At the PBEsol+D3(BJ) level, silicon(IV) oxide [P6222] (remark: doubtful: it includes the strain energy of another functional's geometry) shows an E − E(C2/c) of 29.08 meV per atom.